NaMnBi (P4/nmm, no. 129) / r²SCAN / electron mass in the lightest direction 1.08 mₑ / electron mass in the heaviest direction 1.09 mₑ / density-of-states mass of the electrons 2.14 mₑ / electrons' distance to the next band at their edge 0.00 eV / electrons' least distance to the next band, among the states near their edge 0.00 eV / hole mass in the lightest direction 0.34 mₑ
CuAu2TaSe4 (P-42m, no. 111) / GGA-PBE / electron mass in the lightest direction 0.22 mₑ / electron mass in the heaviest direction 0.28 mₑ / density-of-states mass of the electrons 0.25 mₑ / electrons' distance to the next band at their edge 0.90 eV / electrons' least distance to the next band, among the states near their edge 0.83 eV / hole mass in the lightest direction 0.39 mₑ
CsNaCdO2 (I-4m2, no. 119) / r²SCAN / electron mass in the lightest direction 0.33 mₑ / electron mass in the heaviest direction 0.35 mₑ / density-of-states mass of the electrons 0.33 mₑ / electrons' distance to the next band at their edge 2.71 eV / electrons' least distance to the next band, among the states near their edge 2.60 eV / hole mass in the lightest direction 4.03 mₑ
SiSeS (I2_12_12_1, no. 24) / a calculation of effective masses (r2SCAN on HSE06's structure, without spin-orbit coupling) / electron mass in the lightest direction 0.43 mₑ / electron mass in the heaviest direction 0.78 mₑ / density-of-states mass of the electrons 0.84 mₑ / electrons' distance to the next band at their edge 0.70 eV / electrons' least distance to the next band, among the states near their edge 0.38 eV / mean hole mass 1.36 mₑ
NaNbO2 (P-6m2, no. 187) / a calculation of effective masses (r2SCAN on HSE06's structure, without spin-orbit coupling) / electron mass in the lightest direction 0.91 mₑ / electron mass in the heaviest direction 1.55 mₑ / density-of-states mass of the electrons 3.93 mₑ / electrons' distance to the next band at their edge 0.42 eV / electrons' least distance to the next band, among the states near their edge 0.18 eV / mean hole mass 0.73 mₑ
Tl2InCrI6 (R-3, no. 148) / r²SCAN / electron mass in the lightest direction 1.21 mₑ / electron mass in the heaviest direction 17.3 mₑ / density-of-states mass of the electrons 3.73 mₑ / electrons' distance to the next band at their edge 0.28 eV / electrons' least distance to the next band, among the states near their edge 0.04 eV / hole mass in the lightest direction 0.80 mₑ
Cd2SnSe3 (R3m, no. 160) / a calculation of effective masses (r2SCAN on LDA's structure, without spin-orbit coupling) / electron mass in the lightest direction 0.15 mₑ / electron mass in the heaviest direction 0.72 mₑ / density-of-states mass of the electrons 0.24 mₑ / electrons' distance to the next band at their edge 1.06 eV / electrons' least distance to the next band, among the states near their edge 0.99 eV / mean hole mass 0.64 mₑ
Li4FeSb2 (P4_122, no. 91) / r²SCAN / electron mass in the lightest direction 1.29 mₑ / electron mass in the heaviest direction 1.95 mₑ / density-of-states mass of the electrons 2.10 mₑ / electrons' distance to the next band at their edge 0.00 eV / electrons' least distance to the next band, among the states near their edge 0.00 eV / distance from the electrons' edge to the other spin's 0.00 eV
half-Heusler ScRhTe / r²SCAN / electron mass in the lightest direction 0.57 mₑ / electron mass in the heaviest direction 0.57 mₑ / density-of-states mass of the electrons 1.64 mₑ / electrons' distance to the next band at their edge 0.53 eV / electrons' least distance to the next band, among the states near their edge 0.53 eV / hole mass in the lightest direction 0.31 mₑ
BaLaInTe3 (Imm2, no. 44) / a calculation of effective masses (r2SCAN on HSE06's structure, without spin-orbit coupling) / electron mass in the lightest direction 0.41 mₑ / electron mass in the heaviest direction 2.18 mₑ / density-of-states mass of the electrons 1.54 mₑ / electrons' distance to the next band at their edge 0.89 eV / electrons' least distance to the next band, among the states near their edge 0.40 eV / mean hole mass 0.39 mₑ
Mg2AsI (R-3m, no. 166) / r²SCAN / electron mass in the lightest direction 0.343 mₑ / electron mass in the heaviest direction 1.745 mₑ / density-of-states mass of the electrons 2.029 mₑ / electrons' distance to the next band at their edge 0.14 eV / hole mass in the lightest direction 0.912 mₑ / hole mass in the heaviest direction 12.175 mₑ
TcSeS (F-43m, no. 216) / r²SCAN / electron mass in the lightest direction 0.42 mₑ / electron mass in the heaviest direction 0.42 mₑ / density-of-states mass of the electrons 0.87 mₑ / electrons' distance to the next band at their edge 0.53 eV / electrons' least distance to the next band, among the states near their edge 0.39 eV / hole mass in the lightest direction 0.53 mₑ
InSCl (R-3m) / r²SCAN / electron mass in the lightest direction 0.50 mₑ / electron mass in the heaviest direction 0.81 mₑ / density-of-states mass of the electrons 1.26 mₑ / electrons' distance to the next band at their edge 0.66 eV / electrons' least distance to the next band, among the states near their edge 0.46 eV / hole mass in the lightest direction 1.03 mₑ
MgCl2 (R-3m, no. 166) / GGA-PBE / electron mass in the lightest direction 0.394 mₑ / electron mass in the heaviest direction 0.562 mₑ / density-of-states mass of the electrons 0.437 mₑ / electrons' distance to the next band at their edge 1.62 eV / hole mass in the lightest direction 2.292 mₑ / hole mass in the heaviest direction 6.136 mₑ
BaZnO2 (P3121) / GGA-PBE / electron mass in the lightest direction 0.36 mₑ / electron mass in the heaviest direction 0.40 mₑ / density-of-states mass of the electrons 0.38 mₑ / electrons' distance to the next band at their edge 1.94 eV / electrons' least distance to the next band, among the states near their edge 1.78 eV / hole mass in the lightest direction 5.33 mₑ
AcZnSnH (P3m1, no. 156) / r²SCAN / electron mass in the lightest direction 0.41 mₑ / electron mass in the heaviest direction 0.50 mₑ / density-of-states mass of the electrons 1.71 mₑ / electrons' distance to the next band at their edge 2.51 eV / electrons' least distance to the next band, among the states near their edge 1.09 eV / hole mass in the lightest direction 0.11 mₑ
KNbN2 (Pbca) / a calculation of effective masses (r2SCAN on HSE06's structure, without spin-orbit coupling) / electron mass in the lightest direction 0.95 mₑ / electron mass in the heaviest direction 2.08 mₑ / density-of-states mass of the electrons 2.12 mₑ / electrons' distance to the next band at their edge 0.08 eV / electrons' least distance to the next band, among the states near their edge 0.00 eV / distance from the electrons' edge to the other spin's 0.00 eV
Zr2Ni2GaSb (P-4m2, no. 115) / r2SCAN+rVV10 / electron mass in the lightest direction 0.48 mₑ / electron mass in the heaviest direction 9.90 mₑ / density-of-states mass of the electrons 1.56 mₑ / electrons' distance to the next band at their edge 1.35 eV / electrons' least distance to the next band, among the states near their edge 0.66 eV / hole mass in the lightest direction 0.18 mₑ
NaPb4CuTe5 (I-4, no. 82) / r²SCAN / electron mass in the lightest direction 0.18 mₑ / electron mass in the heaviest direction 0.44 mₑ / density-of-states mass of the electrons 0.872 mₑ / electrons' distance to the next band at their edge 0.31 eV / hole mass in the lightest direction 0.371 mₑ / hole mass in the heaviest direction 0.515 mₑ
Hg2GeSe2S2 (C2, no. 5) / r²SCAN / electron mass in the lightest direction 0.13 mₑ / electron mass in the heaviest direction 0.17 mₑ / density-of-states mass of the electrons 0.15 mₑ / electrons' distance to the next band at their edge 1.68 eV / electrons' least distance to the next band, among the states near their edge 1.58 eV / hole mass in the lightest direction 0.23 mₑ
In3VSe4 (I-43m, no. 217) / GGA-PBE / electron mass in the lightest direction 1.84 mₑ / electron mass in the heaviest direction 1.84 mₑ / density-of-states mass of the electrons 5.51 mₑ / electrons' distance to the next band at their edge 0.24 eV / electrons' least distance to the next band, among the states near their edge 0.09 eV / hole mass in the lightest direction 1.62 mₑ
ScCdAsSe (P3m1, no. 156) / r²SCAN / electron mass in the lightest direction 0.61 mₑ / electron mass in the heaviest direction 0.88 mₑ / density-of-states mass of the electrons 2.16 mₑ / electrons' distance to the next band at their edge 1.35 eV / electrons' least distance to the next band, among the states near their edge 1.07 eV / distance from the electrons' edge to the other spin's 0.00 eV
ZnGe2Se3 (R3m, no. 160) / r2SCAN+rVV10 / electron mass in the lightest direction 0.25 mₑ / electron mass in the heaviest direction 0.28 mₑ / density-of-states mass of the electrons 1.03 mₑ / electrons' distance to the next band at their edge 1.54 eV / electrons' least distance to the next band, among the states near their edge 0.91 eV / distance from the electrons' edge to the other spin's 0.00 eV
BiMg2InO6 (R3, no. 146) / r²SCAN / electron mass in the lightest direction 0.37 mₑ / electron mass in the heaviest direction 0.38 mₑ / density-of-states mass of the electrons 0.36 mₑ / electrons' distance to the next band at their edge 4.15 eV / electrons' least distance to the next band, among the states near their edge 4.06 eV / hole mass in the lightest direction 3.58 mₑ